First-principles data

Formula, Symmetry, Theory, Result
Pm2ScRhO6, P21/c, r2SCAN shifted to the HSE06 gap, long-wavelength index of refraction 2.18; ε∞ 4.74; real refractive index (589 nm) 2.23; zero-frequency electronic birefringence Δn(0) 0.047; optical birefringence at 589 nm 0.053; Abbe coefficient 30
HfZr2Ni4As4, Pm, r2SCAN, elastic modulus c46 -1.2 GPa
CaZnZr2N4, Cmcm, r2SCAN, bulk modulus K 164 GPa
Ge2SiAs3, C2/m, r2SCAN+rVV10, conduction-band effective mass at 23° from the normal to the (001) plane 0.28 m_e; electron effective mass along b 0.36 m_e; electron m* at 4° relative to [10−1] 0.97 m_e
MgNbNiIr, F-43m, r2SCAN, first-neighbor distance r(Mg–Ir) 2.68 Å; first-neighbor distance r(Mg–Ni) 2.68 Å; first-neighbor distance r(Nb–Ni) 2.68 Å
La2Pd4GaSi3, P-4m2, r2SCAN, free-carrier plasma energy without interband screening 4.32 eV; lowest of the three principal unscreened plasma energies 2.92 eV; lowest plasmon excitation energy 13.89 eV; −ε1/ε2 at 633 nm 0.33; absorptance averaged over the solar spectrum in the opaque limit 39 %; T_vis of a 10 nm film 38 %
PdAu6Zn5, Cmmm, r2SCAN, palladium electric field gradient (Vzz) 3.30 ×10²¹ V/m²; asymmetry parameter η of the Pd EFG tensor 0.32; Pd quadrupolar coupling magnitude 52.7 MHz; max. NQR freq. (Pd) 15.5 MHz
ordered Sr0.75Ca0.25, C2/m, r2SCAN, largest sphere-integrated spin magnetic moment 0.11 Bohr magnetons